## NbSe2Br2 (C2/m), Te substituting for Se (site 1 of 2), 1 in 20
HSE06+D3(BJ) results
computed largest energy gap near the Fermi level: 1.665 eV
computed electronic gap between occupied and empty levels: 1.665 eV